Zr3Ta8C7 [C2/m]; r2SCAN; net magnetic moment μ: 0.00 μB per atom
RbNi12CuZn9Sb2 [Pmm2]; r2SCAN (remark: the magnetic order is undecided); maximum magnetic moment on an individual atom: 0.58 Bohr magnetons; saturation magnetisation μ_0M_s: 0.03 T; spin polarization ratio at the Fermi energy (absolute value): 27 %; ferromagnetic stabilization energy relative to the lowest competing magnetic order: 0.0 meV per magnetic atom
Tl2SiF6 [P-3m1]; r2SCAN; net magnetic moment μ: 0.00 μB per atom
LaAc2V2N6 [P4/nmm]; r2SCAN; calculated bandgap: 0.00 eV
TlScO3 [Ibca], neutral oxygen monovacancy (V_O), O-rich growth conditions; r2SCAN; E_form: 2.70 eV
CuInI2 [I-42d], (001) surface; r2SCAN+rVV10 (remark: perhaps lowered by a distortion); surface energy σ: 0.20 J/m²
Si16C15N [Pm]; r2SCAN, over all directions; electron effective mass: 0.48 mₑ
Zr2TiN3 [I4/mmm]; r2SCAN; net magnetic moment μ: 0.00 μB per atom